Simulation summary

Task: estimate the r²SCAN result for a Zn atom (bonded to 5 O; to 6 O without the defect; 2.90 Å from the defect) at interstitial H (charge -1; as H on metal; nearest metals Zn at 1.7 Å, In at 2.1 Å, Zn at 2.9 Å, Ga at 3.0 Å and In at 3.2 Å) in InGaZnO4 in the amorphous phase (remark: such values missed their lab check; a learned potential made the glass; usually not the lowest form at this charge; includes a lasting rearrangement of the glass).
Answer: ⁶⁷Zn quadrupole coupling constant (C_Q) 19.0 MHz and quadrupolar asymmetry 0.58